Calculated properties

- Ca2MgN2 [P21/c]: r²SCAN ∂E_g/∂p 112 meV/GPa, theoretical V(dE_g/dV) -5.94 eV, theoretical hydrostatic deformation potential of the lowest direct gap (dE/d ln V) -5.94 eV, modulus of hydrostatic compression 53.0 GPa
- KCd(OCN)3 [Pnma]: r²SCAN ∂E_g/∂p 76.7 meV/GPa, theoretical V(dE_g/dV) -2.12 eV, theoretical hydrostatic deformation potential of the lowest direct gap (dE/d ln V) -1.80 eV, modulus of hydrostatic compression 27.6 GPa